Simulation summary

In3Ga2AlSb6 (Pm), As substituting for Sb (next to 1 Ga and 3 In), 1 in 12 by BEEF-vdW → substitution energy E_sub -0.24 eV
InTe (Fm-3m), Fe(In), 1-in-16 replacement by DFT (PBEsol) → substitution energy E_sub 1.25 eV
HfSnS4 (P3m1), Lu(Hf) (site 1 of 2), 1-in-6 replacement by r2SCAN+D3(BJ) (remark: doubtful) → substitution energy E_sub 0.61 eV
TaNb2Al (P4/mmm), Mo substituting for Ta, 1 in 8 by r2SCAN+rVV10 → substitution energy E_sub 0.04 eV
HfZr2Se3Te3, As(Te) (site 3 of 3) in a sheet, 1-in-9 replacement by vdW-DF3-opt2 (remark: doubtful: it includes the strain energy of another functional's geometry) → substitution energy E_sub 0.72 eV
LuPdSn (P31m), Y(Lu), 1-in-9 replacement by SevenNet-l3i5 (machine-learned potential) (remark: doubtful: it relaxed to a cell whose proportions differ from the given one's by over 8%) → substitution energy E_sub -0.13 eV
Ag5Al3 (R3m), Si(Al) (site 1 of 3), 1-in-12 replacement by r2SCAN meta-GGA → substitution energy E_sub 0.61 eV
L10 AuCu, Ca(Cu), 1-in-16 replacement by HSE06 hybrid DFT → substitution energy E_sub -0.55 eV
MgPbSSe (P-6m2), Sb(S) (next to 6 Mg), 1-in-8 replacement by r2SCAN+rVV10 → substitution energy E_sub 3.32 eV
Y4PtGa12 (Im-3m), Sn(Ga) (12-fold site), 1-in-24 replacement by r2SCAN meta-GGA (remark: doubtful) → substitution energy E_sub 0.70 eV
Nb (P63/mmc), V substituting for Nb (16-fold site), 1 in 36 by DFT (PBEsol) → substitution energy E_sub 1.12 eV
OsGa2 (Fddd), Al(Ga), 1-in-24 replacement by HSE06 hybrid DFT → substitution energy E_sub -0.64 eV
Mn6IrCo (P-6m2), Pd(Co), 1-in-6 replacement by PET-OMat-S (machine-learned potential) → substitution energy E_sub 0.29 eV
Ba2WO3F4 (Cc), As(O) (site 3 of 3), 1-in-12 replacement by r2SCAN+D3(BJ) → substitution energy E_sub 7.41 eV
chalcopyrite AgAlSe2 (I-42d), Zn substituting for Ag, 1 in 10 by MACE-MPA-0 (machine-learned potential) → substitution energy E_sub -0.03 eV
Mo3Co3Al2 (R32), Zn substituting for Al, 1 in 8 by r2SCAN meta-GGA → substitution energy E_sub 0.78 eV
β-Nb2C, Ce(Nb), 1-in-18 replacement by SevenNet-l3i5 (machine-learned potential) → substitution energy E_sub 0.88 eV
ThSi2-type YSi2, Hf(Y), 1-in-10 replacement by r2SCAN+SOC (remark: doubtful: it includes the strain energy of another functional's geometry) → substitution energy E_sub 1.65 eV
CaV2O5 (Pmmn), Se(V), 1-in-8 replacement by r2SCAN meta-GGA (remark: doubtful: it includes the strain energy of another functional's geometry) → substitution energy E_sub 6.92 eV
Y5AuSe4 (I4/m), La(Y) (next to 2 Au and 4 Se), 1-in-20 replacement by r2SCAN+SOC (remark: doubtful: it includes the strain energy of another functional's geometry) → substitution energy E_sub -0.05 eV
CsLiMnTe2 (I-4m2), Cu(Mn), 1-in-5 replacement by r2SCAN+rVV10 (remark: not the ground state) → substitution energy E_sub 1.53 eV
In5Ga2P7 (P1), Pb(In) (site 3 of 5), 1-in-10 replacement by TPSS (remark: doubtful: it includes the strain energy of another functional's geometry) → substitution energy E_sub 1.52 eV
Pd5In (R32), Au(Pd) (next to 2 In and 10 Pd), 1-in-20 replacement by r2SCAN meta-GGA → substitution energy E_sub -0.04 eV
CuPN2 (I-42d), Hf substituting for Cu, 1 in 10 by DFT-LDA (remark: doubtful: it includes the strain energy of another functional's geometry) → substitution energy E_sub 2.50 eV
Nb2CuCS2 (P3m1), Ta(Nb) (3-fold site), 1-in-8 replacement by DFT (PBEsol) → substitution energy E_sub 0.10 eV
zinc-blende boron arsenide, Zn incorporated on the B sublattice, substitution level 1/16 by TM (remark: doubtful: it includes the strain energy of another functional's geometry) → substitution energy E_sub 1.49 eV
PtB (R-3m), Ni(Pt), 1-in-14 replacement by PET-OMat-S (machine-learned potential) → substitution energy E_sub 0.44 eV
ScNi2B (P3_212), Fe(Ni), 1-in-18 replacement by DFT (PBEsol) → substitution energy E_sub 0.66 eV
Rb6HgS4 (P63mc), Br substituting for S (8-fold site), 1 in 16 by r2SCAN meta-GGA → substitution energy E_sub -0.14 eV
LaIr2CoAl4 (R-3m), Rh(Ir), 1-in-8 replacement by r2SCAN meta-GGA → substitution energy E_sub 0.02 eV
Ca3AsClBr2 (P4/mmm), Se(As), 1-in-4 replacement by r2SCAN+rVV10 → substitution energy E_sub -0.34 eV
Ca3Mg7Zn2 (R-3m), Ag substituting for Zn, 1 in 8 by r2SCAN meta-GGA → substitution energy E_sub -0.16 eV